Computed values

cubic Sn$_2$NiLa$_6$ (#225) by PET-OMat-S (machine-learned potential) => formation energy from the elements -0.44 eV per atom
tetragonal AgAuSc(100) slab (#129), 3.5 Å film by PBEsol => surface formation energy 1.54 J/m2
orthorhombic Nb$_5$Te(010) slab (#65), 20.6 Å film by PET-OMat-S (machine-learned potential) => surface formation energy 2.52 J/m2
tetragonal CuRbFCl$_2$(100) slab (#140), 10.9 Å film by r²SCAN+D4 => E$_{vac}$ − E$_F$ 6.34 eV
tetragonal Ga$_5$CuTi$_4$(101) slab (#83), 13.1 Å film by GAM => N(E) within ~0.2 eV of E$_F$ 0.822 states/eV per atom
tetragonal Ni$_4$CoFe$_2$ (#139) by r²SCAN => net spin moment 1.45 μ_B/atom
tetragonal InAuRa$_2$O$_4$ (#123) by r²SCAN => unit-cell edge length a 4.225 Å, unit cell dimension c 8.583 Å
SbAsO$_3$, two-dimensional structure by HSE06 => calculated maximum gap around the Fermi energy 5.284 eV, calculated occupied-unoccupied gap 5.284 eV
LaGa2SiGe (P3m1) by HSE06 => mean atomic volume 22.3 Å³/atom
hexagonal Au$_3$Co$_2$Hf$_3$(10$\bar{1}$0) slab (#189), 12.0 Å film by HSE12s => calculated E$_{gap}$ 0.00 eV
GaAl4P4As (Imm2), (100) surface, 3.9 Å film by TASK => conduction band minimum below the vacuum level 3.12 eV
V2Mn3Ru3 (R3m), neutral Mn vacancy (next to 1 Mn, 7 Ru and 6 V), 32-atom cell by r²SCAN+rVV10 (remark: doubtful) => N(E) within ~0.4 eV of E$_F$ 0.820 states/eV per atom, degree of spin polarisation around E$_F$ 7.17 %, M$_{tot}$ per cell 38.1 Bohr magnetons, maximum spin magnetic moment on a single atom 3.760 Bohr magnetons
tetragonal MnTe (#119), Se-on-Te substitution, 1 in 16 by PBEsol => energy of substitution -0.67 eV
sulvanite-type VCu$_3$Te$_4$ (#215), Ti-on-vanadium substitution, 1 in 4 by BEEF-vdW => energy of substitution -0.84 eV
monoclinic GaNa$_5$Ge$_2$(001) slab (#11), 8.1 Å film by WC => ionization energy 2.23 eV
tetragonal InLa$_3$Mg$_2$ (#123) by HSE06 => N(E) within ~0.2 eV of E$_F$ 0.963 states/eV per atom